First-principles data

## InCoY3S7 (space group P63)
HSE results
remark: doubtful: the run may have ended in a false, metastable or unconverged electronic or spin state
net magnetic moment μ: 0.1 μB/atom

## Be2Pb3S5 (space group I4/mmm)
GGA-PBEsol results
cell volume per atom: 22 Å³/atom